1. Ge5Si7 in P2, neutral Ge interstitial, 48-atom cell, Ge-rich: r2SCAN+rVV10 (remark: doubtful: it includes the strain energy of another functional's geometry) E$_{form}$ 4.34 eV
2. Ru2CuAl3 in P4/nmm, neutral B interstitial, 24-atom cell, from the pure elements: HSE06 hybrid DFT (remark: doubtful: it includes the strain energy of another functional's geometry) E$_{form}$ 3.37 eV